Relaxed structures from a DFT study of Ga on Hf's site near the interface of amorphous HfO2 on amorphous InGaZn4O7

They can include metastable forms and reference structures, such as a clean host or a free molecule. Learned potentials proposed many of the starting structures, and made any amorphous part.

A periodic cell (Ga23Hf79In22O314Zn88, net moment 1 μB), relaxed in HSE06:
526
Lattice="11 11 0 -11 11 0 0 0 26.5684" pbc="T T T"
O -6.56 8.583 0.059
O 4.401 8.608 0.103
O 2.97 6.468 0.622
O -0.071 7.048 0.55
O 2.94 17.488 0.598
O -0.027 18.14 0.585
In 1.464 2.624 0.702
In 1.469 13.535 0.84
O -4.204 8.96 0.905
O 6.758 8.964 0.936
O -1.264 9.465 0.914
Zn -10.904 10.907 0.878
O -1.294 20.536 0.933
Zn 0.152 10.79 1.048
Zn -3.665 7.087 1.096
O -9.128 10.071 1.1
Zn -3.658 18.104 1.126
O -4.866 5.55 1.306
Zn -8.159 8.435 1.27
O -4.836 16.545 1.314
Zn 2.87 8.365 1.405
O 1.878 9.968 1.416
Zn -5.046 12.765 1.433
O 1.282 4.541 1.489
O -5.809 10.971 1.502
O 5.153 10.972 1.516
Zn 5.86 12.796 1.451
O 1.307 15.498 1.455
In -2.987 10.488 1.582
In 7.957 10.509 1.607
O -0.17 1.623 1.913
Zn 4.376 17.04 1.923
Zn 4.414 6.017 1.973
Zn -7.694 11.134 1.995
O -0.134 12.593 2.014
Zn -0.832 7.875 2.185
Zn 3.307 11.073 2.155
Zn -0.833 18.95 2.213
O -3.169 12.411 2.304
O 7.777 12.443 2.289
O -8.431 12.891 2.395
Zn 5.516 9.147 2.516
Zn -5.473 9.184 2.467
O 2.616 12.879 2.47
O -5.62 14.212 2.546
O 5.365 14.252 2.597
Ga -1.718 2.369 2.708
O -2.14 4.129 2.673
Zn -4.114 4.383 2.702
O -2.125 15.119 2.686
Zn -4.109 15.358 2.703
O -2.59 7.228 2.782
O -6.82 7.871 2.76
Ga -1.696 13.365 2.762
O -2.571 18.251 2.799
O 4.204 7.806 2.864
Zn 1.463 5.192 3.23
Zn 1.464 16.193 3.21
Zn 0.958 1.866 3.625
O 3.455 5.413 3.609
O -3.973 9.949 3.569
O 7.031 9.953 3.592
O 3.442 16.484 3.615
O 0.09 6.517 3.673
Zn 0.982 12.856 3.72
In -7.299 14.191 3.678
In 3.716 14.232 3.747
O 0.102 17.5 3.69
O -0.766 9.171 3.936
O -7.074 10.599 3.908
O -0.726 20.165 3.946
O 3.96 10.583 4.012
In -1.979 5.694 4.124
In -1.982 16.7 4.128
O -1.044 1.883 4.444
O 1.708 3.521 4.419
Zn -2.81 8.653 4.402
Zn 8.207 8.677 4.449
Zn -5.275 11.225 4.364
Zn 5.755 11.211 4.421
O 1.719 14.55 4.431
O -1.041 12.885 4.496
Ga 3.674 18.166 4.467
O -3.935 4.884 4.625
Ga 3.595 7.043 4.6
O 2.167 8.357 4.589
O -3.942 15.878 4.614
O 2.187 19.361 4.614
Zn -0.881 10.949 4.717
Zn 10.139 10.952 4.719
Ga 0.381 7.958 4.789
Ga 0.403 18.934 4.809
O -6.027 13.083 5.016
O 4.995 13.085 5.049
Ga -8.273 10.075 5.137
O -9.737 11.335 5.069
O 1.265 11.31 5.097
Ga 2.719 10.031 5.179
Zn -4.68 14.373 5.494
Zn 6.346 14.372 5.503
O -5.954 7.441 5.636
O -2.745 7.191 5.671
O 5.021 7.399 5.7
O -2.755 18.187 5.679
Zn 1.029 4.674 5.896
O -0.979 4.956 5.852
Zn 0.989 15.657 5.933
O -1.007 15.942 5.864
Zn -1.452 3.05 6.062
Zn -4.511 6.162 6.071
O 8.888 10.434 6.106
O -2.115 10.456 6.118
Zn -1.465 14.046 6.099
Zn -4.508 17.153 6.069
O 2.354 6.084 6.235
O 5.984 10.838 6.404
O -5.006 10.883 6.353
O 2.242 17.027 6.431
Ga 1.175 1.368 6.626
O 0.066 7.938 6.593
O 0.025 18.928 6.594
Zn -5.667 9.017 6.749
Ga 1.179 12.328 6.665
O -3.263 13.437 6.737
O 7.756 13.418 6.726
Zn 5.299 8.955 6.84
O -7.649 9.642 6.842
Zn -6.36 12.322 6.761
Zn 4.664 12.311 6.782
O 0.43 2.999 6.917
O 3.259 9.501 6.898
Ga -3.346 11.532 6.937
Ga 7.66 11.505 6.947
O 0.43 13.96 6.935
O -5.654 15.524 6.896
O 5.349 15.545 6.903
In -1.556 6.561 7.316
Zn -0.858 9.572 7.341
In -1.571 17.557 7.327
O 2.85 12.122 7.414
O -8.176 12.2 7.42
Zn -0.846 20.575 7.371
Zn 3.694 5.326 7.468
Zn 3.669 16.275 7.499
Zn 1.997 7.668 7.555
O 0.123 0.293 7.702
O 0.139 11.253 7.735
Zn 1.842 18.522 7.678
O -3.37 5.528 8.007
O -3.38 16.533 8.005
O -4.693 8.35 8.35
O 6.273 8.338 8.428
Ga -8.342 10.469 8.445
In -4.437 14.684 8.432
In 6.577 14.671 8.432
Ga 2.662 10.451 8.504
O -5.779 13.047 8.499
O 5.249 13.029 8.511
Zn 0.626 3.903 8.709
O -0.335 5.59 8.737
O -1.662 8.398 8.724
O -3.332 11.271 8.746
Zn 0.641 14.888 8.724
O -0.302 16.594 8.72
O 3.495 6.882 8.779
O 7.691 11.256 8.754
O -1.624 19.407 8.766
O 1.464 20.082 8.823
O 2.584 4.168 8.926
O 1.481 9.066 8.897
O 2.605 15.131 8.933
O 3.477 17.888 8.897
Zn 3.326 13.348 9.224
Zn -7.703 13.371 9.206
Ga 0.252 0.934 9.43
Zn -6.39 8.359 9.465
Ga 0.256 11.919 9.458
In -4.259 6.462 9.622
O 4.196 10.249 9.634
O -6.818 10.26 9.593
Zn 5.755 11.525 9.618
Zn -5.278 11.555 9.599
In -4.268 17.503 9.611
Zn 4.562 8.313 9.68
O -0.303 2.601 9.817
In -3.349 9.358 9.798
In 7.706 9.354 9.841
O -8.956 11.76 9.83
O 2.056 11.787 9.838
O -0.313 13.587 9.816
O 5.365 15.897 10.042
O -5.647 15.942 10.068
In -0.141 8.926 10.223
In -0.061 19.967 10.299
In 3.303 5.554 10.434
O -0.891 10.871 10.376
O 10.122 10.909 10.397
Zn -2.765 12.359 10.435
Zn 8.286 12.358 10.44
O -3.659 14.13 10.404
O 7.392 14.128 10.409
Ga -0.731 5.921 10.473
In 3.318 16.498 10.469
Ga -0.711 16.945 10.453
O -2.572 6.111 10.897
O -4.951 7.989 10.853
O 6.228 8.054 10.936
O -2.556 17.131 10.855
O 0.55 18.14 11.037
O 0.46 7.167 11.089
O -4.129 11 11.086
O 6.936 11.018 11.109
O -6.963 13.126 11.05
O 4.09 13.104 11.052
Zn 5.594 14.348 11.368
Zn -5.458 14.374 11.373
O -2.105 8.883 11.47
In -7.671 10.993 11.53
O -2 19.891 11.51
O 3.735 7.334 11.588
In 3.354 11.021 11.555
Zn -2.57 15.282 11.597
Zn -2.554 4.262 11.651
O -0.534 4.564 11.721
O -0.57 15.57 11.693
Zn -0.23 2.624 11.775
Zn -0.236 13.639 11.775
O -9.403 9.812 11.935
O 1.606 9.923 11.992
Zn 2.016 8.056 12.1
O 2.307 15.612 12.086
O 3.719 17.899 12.106
O 2.415 4.722 12.163
Zn -1.553 10.62 12.232
Zn 2.058 18.957 12.163
Zn 9.455 10.635 12.279
O -1.924 12.598 12.279
O 9.1 12.61 12.329
Zn -8.262 13.706 12.417
Zn 2.76 13.691 12.417
Zn -2.727 18.406 12.506
Zn -2.681 7.397 12.55
Ga -5.826 7.95 12.577
Ga 5.169 8.028 12.59
O -6.294 9.731 12.575
O 4.768 9.834 12.639
Zn -4.64 10.787 12.941
O 1.027 1.848 12.985
Zn 6.444 10.828 12.972
O 1.023 12.881 12.988
Zn 0.59 5.483 13.08
Zn 0.576 16.443 13.055
O -5.87 14.998 13.209
O 5.17 15.028 13.17
O -4.44 7.044 13.424
O 6.523 7.03 13.408
O -7.254 11.931 13.458
O 3.719 12.009 13.473
O -2.829 15.094 13.518
O -2.788 4.12 13.578
Zn 3.505 16.143 13.616
O 1.471 7.162 13.724
Zn -9.931 10.858 13.707
Zn 1.052 10.902 13.713
Zn 3.47 4.969 13.834
O -4.467 12.611 13.802
O 6.582 12.649 13.823
Ga -2.743 13.269 13.844
O 1.383 18.123 13.769
O -1.416 6.681 13.878
O -0.792 9.977 13.872
Ga 8.312 13.293 13.906
Zn -4.51 16.097 13.94
O -1.476 17.666 13.851
O -0.78 20.982 13.935
Zn -4.487 5.103 13.979
Zn -0.213 8.139 14.306
O -3.84 9.604 14.298
O 7.212 9.596 14.302
Zn -0.274 19.101 14.337
O 2.915 3.137 14.437
O 2.975 14.252 14.419
O -0.048 4.301 14.647
O 4.511 8.156 14.632
Zn -6.914 10.257 14.609
Zn 4.083 10.312 14.596
O -0.064 15.268 14.612
O -6.466 8.212 14.731
Hf -6.199 13.208 14.713
Hf 4.828 13.276 14.679
O -8.799 9.723 14.888
O 2.216 9.764 14.927
Hf 1.077 2.66 15.027
Hf 1.161 13.721 14.989
O -1.717 12.509 15.163
O 9.384 12.592 15.228
Hf -1.742 16.241 15.286
Hf -1.701 5.285 15.353
Hf 2.596 7.73 15.404
Hf -2.252 10.333 15.375
Hf 8.781 10.291 15.444
O 3.117 16.778 15.443
Hf 2.58 18.725 15.404
O 3.044 5.755 15.543
Hf 6.54 7.846 15.508
Hf -4.487 7.861 15.537
O -3.721 5.917 15.619
O -10.018 11.815 15.618
O 0.972 11.888 15.613
O -3.747 16.882 15.583
O -6.221 11.672 16.044
O 4.789 11.717 16.009
O 5.124 14.801 16.044
O 0.656 7.936 16.122
O -2.521 8.357 16.117
O -5.962 14.761 16.067
O -2.51 19.332 16.128
O -2.833 14.741 16.19
O 0.649 18.961 16.152
O -2.783 3.796 16.258
O -0.725 9.999 16.602
O -3.447 11.441 16.586
O 7.574 11.484 16.551
O 1.801 3.272 16.833
O 1.85 14.326 16.819
O -0.749 20.98 16.753
Hf -9.684 10.242 16.894
Hf 1.327 10.284 16.864
O -5.616 6.568 17.025
O 5.417 6.592 17
O -5.115 9.095 17.049
O 5.865 9.125 16.956
O -1.211 16.994 17.044
O -1.164 6.04 17.143
Hf 3.393 15.653 17.119
Hf 3.349 4.611 17.217
O 2.922 8.739 17.188
O -8.078 8.763 17.169
Hf -2.257 13.073 17.2
Hf 8.762 13.096 17.242
Hf -4.399 4.731 17.378
Hf -0.887 8.052 17.445
Hf -4.4 15.71 17.352
Hf -0.844 18.95 17.522
Hf 5.857 11.08 17.648
Hf -5.145 11.062 17.703
O -0.749 14.486 18.014
O -0.736 3.518 18.084
O -9.093 11.667 18.132
O 1.96 11.696 18.084
Hf -6.526 7.937 18.189
Hf 4.512 7.925 18.175
O -0.857 12.014 18.296
O -3.746 13.836 18.312
O 7.238 13.861 18.318
O 2.967 17.233 18.334
O -0.852 1.048 18.36
O 3.032 6.237 18.423
Hf 0.902 13.288 18.506
O -6.088 15.283 18.515
O 4.878 15.263 18.5
Hf 0.903 2.289 18.571
O 0.369 9.368 18.622
O -3.302 16.79 18.705
O 0.465 20.249 18.692
O -3.31 5.831 18.757
O -2.216 8.648 18.923
O -2.207 19.647 18.941
O -6.312 9.896 18.999
O 4.754 9.88 18.953
O 7.476 11.276 19.015
O -3.522 11.241 19.053
Hf -1.427 16.079 19.145
O 2.348 3.812 19.182
Hf -1.426 5.115 19.199
O -5.891 12.486 19.233
O 5.087 12.485 19.201
O 2.292 14.796 19.218
O 0.162 17.634 19.163
O 0.339 6.838 19.36
Hf -1.64 10.595 19.581
Hf 9.32 10.601 19.605
O -5.378 7.415 19.83
O 5.646 7.433 19.851
Hf -6.773 14.245 20.11
Hf 4.151 14.218 20.072
Hf 1.802 16.675 20.055
Hf 1.854 5.645 20.15
Hf -3.336 7.655 20.269
Hf 7.679 7.68 20.305
Hf -3.77 12.977 20.311
Hf 7.182 12.992 20.288
O -2.363 3.642 20.368
Hf 1.078 8.733 20.367
O -2.326 14.59 20.366
O 0.63 12.953 20.504
Hf 1.123 19.906 20.495
O 0.63 2.071 20.6
O 2.421 10.261 20.608
Hf -6.632 11.007 20.602
Hf 4.374 10.961 20.553
O 2.704 18.574 20.643
O -8.592 10.402 20.723
O -0.065 15.638 20.745
O -0.063 4.68 20.752
O 2.721 7.507 20.786
O -2.01 6.396 20.937
O -2.008 12.097 20.857
O 8.942 12.138 20.859
O -2.041 17.355 20.921
O -0.116 10.286 21.049
O -5.049 14.432 21.094
O 5.868 14.396 21.093
O -0.159 21.405 21.071
O 3.328 12.64 21.171
O -7.657 12.742 21.189
O 3.525 15.962 21.183
O 3.495 4.834 21.293
O -2.642 9.489 21.293
O 8.34 9.529 21.29
O 6.165 11.533 21.434
O -4.831 11.533 21.463
Hf -1.054 2.749 21.6
Hf -0.972 13.715 21.571
Hf -6.307 7.379 21.665
Hf 4.726 7.394 21.71
Hf 1.585 11.691 21.846
O -6.238 9.428 21.871
O 4.777 9.447 21.881
Hf -9.404 11.837 21.972
O -0.057 18.938 22.028
O -4.27 7.936 22.141
O 0.014 7.912 22.059
O 6.757 7.974 22.178
O 1.38 16.909 22.31
O 1.413 5.801 22.394
Hf -0.792 16.863 22.433
Hf -0.785 5.905 22.489
O -5.29 5.871 22.641
O 5.764 5.889 22.636
Hf -4.335 10.001 22.67
Hf 6.669 10.031 22.68
O -3.126 13.521 22.679
O 7.871 13.576 22.689
Hf -1.052 9.81 22.873
O -0.157 12.117 22.943
O 1.691 14.182 22.911
Hf -1.01 20.902 22.942
O -9.641 9.705 23.045
Hf 6.463 15.046 22.95
Hf -4.433 15.08 22.96
O -0.181 1.128 23.051
O 1.55 9.693 23.05
Hf 2.89 15.621 23.11
O -0.698 3.963 23.208
Hf 2.843 4.446 23.217
O -0.709 14.924 23.204
O 1.749 2.879 23.323
O 3.556 18.324 23.342
O -2.753 5.46 23.427
O 3.639 7.419 23.412
Hf 1.607 7.645 23.441
O -2.699 16.513 23.443
Hf 1.515 18.667 23.461
O -2.661 10.835 23.562
O 8.318 10.921 23.567
O -8.21 11.627 23.645
O -6.336 14.45 23.58
O 4.557 14.449 23.598
O -2.088 8.172 23.747
O 2.353 11.949 23.798
O -2.113 19.321 23.832
Hf -3.884 7.064 24.089
Hf -3.836 18.104 24.12
O -5.169 11.554 24.227
O 5.736 11.636 24.244
Ga 0.191 2.399 24.516
O 0.008 6.664 24.501
O -4.863 8.889 24.467
O 6.122 8.925 24.495
Hf 0.538 13.433 24.49
O -0.03 17.747 24.513
Hf -3.185 12.48 24.627
Zn -2.007 4.109 24.738
Hf 7.688 12.486 24.662
Hf -6.824 12.745 24.693
O 2.557 5.642 24.818
O -0.254 9.674 24.807
O 2.437 16.681 24.81
Hf 4.039 12.861 24.857
O 7.039 14.54 24.93
Zn -1.84 15.136 24.9
O -0.24 20.776 24.914
Hf 1.828 10.386 25.035
O -3.776 14.571 24.958
Hf -9.094 10.442 25.052
O -1.423 13.079 25.128
O -1.572 2.253 25.227
O -5.398 6.106 25.233
O 5.658 6.13 25.251
O 2.108 8.349 25.294
O 2.164 19.416 25.251
Hf -7.088 7.137 25.417
Hf 3.957 7.145 25.451
O 2.378 13.913 25.564
O 0.438 3.884 25.717
Hf -1.119 8.047 25.65
O 3.673 10.995 25.738
O -0.006 15.107 25.734
Hf -1.131 19.137 25.698
O -7.241 11.017 25.812
O 0.923 1.072 25.865
O -2.809 6.99 25.901
O -7.9 13.944 25.943
O -2.788 18.028 25.94
Hf -5.374 10.157 26.051
Hf 5.569 10.174 26.064
O 0.837 11.878 26.06
Zn -5.049 15.413 26.245
O -3.665 11.38 26.317
O 7.294 11.362 26.317
O -5.742 13.554 26.306
Zn 5.85 15.386 26.269
Hf 1.166 5.641 26.379
O 5.042 13.591 26.406
Hf 1.08 16.66 26.381
